Computed values

Crystal & Space group & Case & Method & Result \\
\hline
Mg$_{2}$Au$_{3}$Zn$_{3}$ & Amm2, no. 38 & fixed Mg$_{2}$Ir$_{3}$Zn$_{3}$ cell & DFT (r2SCAN) & average nearest-neighbor distance ⟨d$_{NN}$⟩ 2.610 Å; mean bond length between the Au site and its 12 nearest neighbours 2.743 Å \\
As4Se3 & R-3m & +1.5% uniaxial strain along [1-100], other dimensions held & r²SCAN+D3(BJ) & average nearest-neighbor distance ⟨d$_{NN}$⟩ 2.615 Å; shortest As nearest-neighbour distance 2.534 Å; maximum first-shell bond length around arsenic 2.789 Å \\
PbPtO4 & P2/m & on the lattice of SnPtO4 & DFT-PBEsol & average nearest-neighbor distance ⟨d$_{NN}$⟩ 1.998 Å; mean bond length between the Pb site and its 6 nearest neighbours 2.145 Å \\
Mg$_{2}$ZnS$_{3}$ & P$\bar{3}$m1, no. 164 & fixed Mg$_{2}$ZnSe$_{3}$ cell & DFT (r2SCAN) & average nearest-neighbor distance ⟨d$_{NN}$⟩ 2.699 Å; mean bond length between the S site and its 6 nearest neighbours 2.709 Å \\
ReAlGe & P4/nmm, no. 129 & fixed ReAlSi cell & DFT-PBEsol & average nearest-neighbor distance ⟨d$_{NN}$⟩ 2.572 Å; mean bond length between the Ge site and its 10 nearest neighbours 2.623 Å \\
Ba2Zn2SiPb & P-6m2 & +1.5% shear strain between [1-100] and [11-20] & DFT (r2SCAN) & average nearest-neighbor distance ⟨d$_{NN}$⟩ 2.925 Å; shortest Si nearest-neighbour distance 2.611 Å; maximum first-shell bond length around silicon 2.672 Å \\
wurtzite InP & P63mc & +4.5% shear strain between [11-20] and [0001] & hybrid DFT (HSE06) & average nearest-neighbor distance ⟨d$_{NN}$⟩ 2.545 Å; shortest In nearest-neighbour distance 2.545 Å; maximum first-shell bond length around indium 2.563 Å \\
TiCuCoAl & F-43m & on the lattice of TiIrCoAl & DFT (r2SCAN) & average nearest-neighbor distance ⟨d$_{NN}$⟩ 2.595 Å; mean bond length between the Cu site and its 8 nearest neighbours 2.595 Å \\